Calculated properties

With GGA-PBEsol, we obtain for In6NBr3 in Fm-3m a ΔHf of 0.10 eV/atom.
Calculations on CoCu2Sn in P4mm with PET-OMat-S (machine-learned potential) yield a ΔHf of 0.14 eV/atom.
With PBE+U, we obtain for Gd2Ru2Al in Cmce a ΔHf of -0.40 eV/atom.
With AM05, we obtain for KYSn2O6 in Fm-3m (remark: doubtful: it includes the strain energy of another functional's geometry) a ΔHf of -1.85 eV/atom.
With r²SCAN, we obtain for Sn3CO8 in C2 a ΔHf of -1.50 eV/atom.
Calculations on Hf3SnO8 in Fmm2 with rSCAN (remark: doubtful: it includes the strain energy of another functional's geometry) yield a ΔHf of -3.28 eV/atom.
With DFT-LDA, we obtain for Al4PAs2Sb in Amm2 a ΔHf of -0.38 eV/atom.
With GGA-PBEsol, we obtain for Pb2NbZrO6 in P4/mmm a ΔHf of -2.25 eV/atom.